Calculated properties

Compound	System	Functional	Minimum Bi bond length at the lowest-energy domain-wall site [Å]	AIM charge of Bi (Bader partitioning) at its optimal site at the domain wall [e]	min. Bi bond length (preferred domain) [Å]	q_Bader(Bi) in the preferred domain [e]
substitutional Bi on the Pb site at the 180° domain wall lying in the (100) plane of tetragonal PbTiO3	strained to match SrTiO3 in a and b, defect carrying charge +1 at (0, 0, 0) in units of the non-polar parent's lattice vectors, sheet density of one defect per 65 Å² of wall	r2SCAN+rVV10	2.25	1.96	2.27	1.96
Bi in place of Hf at the 180° domain wall on (010) in polar orthorhombic (Pca21) Hf0.5Zr0.5O2	with the tetragonal pattern reversed and the polar layers in register, which is locally Pbca, cations ordered in planes that alternate along c, charge -1, defect at (0, 0, 0) of the non-polar parent's cell, one defect per 53 Å² of wall	r2SCAN+rVV10	2.21	2.04	2.19	2.05